At the r2SCAN meta-GGA level, GaP (#136) (at 600 K) shows a 50% quantile of the κ_L-weighted phonon frequency distribution of 57 cm-1 and a 90% quantile of the κ_L-weighted phonon frequency distribution of 123 cm-1.